First-principles data

When molybdenum impurity at the (112̄4)[11̄00] symmetric tilt boundary in hexagonal close-packed ruthenium (A = 0.65 nm² per solute) is calculated with DFT-r2SCAN (remark: this method missed its lab check), the energy change on moving the solute from a substitutional site in bulk Ru to the most stable segregation site is -0.16 eV.